| Crystal | Symmetry | System | Method | Result |
|---|---|---|---|---|
| CoPt | P4/nmm | (101) surface, 10.0 Å film | DFT-r2SCAN | density of states within about 0.2 eV of the Fermi energy 0.867 states/eV per atom; DOS spin polarization near EF -55.24 %; highest spin moment of any atom 2.180 μ_B |
| Sn2Cd3SeTe4 | I4/mmm, #139 | - | DFT-PBEsol | atomic volume 28 Å^3/atom |